When a surface Ir atom (bonded to 9 Ir, and to Cl of the adsorbate; 1.2 Å below the adsorbate-free surface's top heavy atom; one of 2 alike) beside intact adsorbed WOCl4 on Ir(111)-(2×2) with 0.25 ML of O in fcc sites (coverage = 0.98/nm2) is calculated with RPBE ΔSCF on r2SCAN+rVV10 geometries (remark: its lab check passed, but had no case like this; partly dissociated, with a bond stretched by over 18%; at best metastable, as a reacted form is lower; a bond of the surface opens), the Ir 4f7/2 core-level binding energy relative to EF (calibrated against one experimental peak) is 60.53 eV and the Ir 4f7/2 core-level shift with respect to the substrate line is -0.27 eV.